First-principles data

At the PBEsol level, the (131) surface of K2Pt8P (space group Amm2) shows a surface energy of 1.32 J/m2.

At the r²SCAN level, a (130)-oriented orthorhombic Cs2RbTeF surface (space group Imma) shows a surface energy of 0.30 J/m2.

At the r²SCAN level, a (100)-oriented triclinic TaMo5HTe8 surface (space group P-1) shows a surface energy of 0.29 J/m2.

At the PBEsol level, a (001)-oriented orthorhombic ordered Ta0.5Nb0.5B surface (space group Amm2) shows a surface energy of 3.84 J/m2.

According to r²SCAN, a (100)-oriented triclinic Li2CaMgAl2N4 surface (space group P-1) has a surface energy of 1.01 J/m2.

At the r²SCAN level, a (010)-oriented monoclinic PaVO5 surface (space group P21/c) shows a surface energy of 0.74 J/m2.

According to r²SCAN, the (100) surface of Ca3CdS4 (space group Pm-3m) has a surface energy of 0.42 J/m2.

At the r²SCAN level, a (021)-oriented orthorhombic Ta2Os5Ga2 surface (space group Cmcm) (remark: perhaps lowered by a distortion) shows a surface energy of 2.74 J/m2.

According to r²SCAN, the (31-1) surface of SnTe3 (space group P21) (remark: perhaps lowered by a distortion) has a surface energy of 0.18 J/m2.

According to r²SCAN, a (111)-oriented tetragonal HfTiSiN4 surface (space group P4122) has a surface energy of 1.67 J/m2.

At the r²SCAN level, a (11-2)-oriented triclinic Ag5CuV2O8 surface (space group P1) shows a surface energy of 0.53 J/m2.

According to r²SCAN, a (010)-oriented orthorhombic Ta29AsN50 surface (space group Amm2) has a surface energy of 1.41 J/m2.

According to r²SCAN, a (100)-oriented orthorhombic NaCuHfSe3 surface (space group Pnma) has a surface energy of 0.26 J/m2.

According to r²SCAN, a (210)-oriented triclinic Zn8Ga4TaSb3N16 surface (space group P1) (remark: may be polar) has a surface energy of 1.39 J/m2.

According to r²SCAN, a (331)-oriented cubic V3Ru surface (space group Fm-3m) has a surface energy of 3.22 J/m2.

According to r²SCAN, a (10-10)-oriented hexagonal Ca6RuPd2 surface (space group P-62m) has a surface energy of 0.59 J/m2.